DFT results

With HISS+SOC, we obtain for a (100)-oriented film of K2CaBr4 (around 12 Å in thickness, indices relative to the ordered structure's axes) a computed band gap of 5.80 eV.
With DFT-LDA, we obtain for Mg3Ge2 (101) in P4_32_12 (9.9 Å slab) a computed band gap of 0.00 eV.
With PBEsol+DMFT, we obtain for Ru6Ge2Si in P-62m a computed band gap of 0.00 eV.
With HSE06@PBE, we obtain for BiSbSTe2 in Cm a computed band gap of 0.87 eV.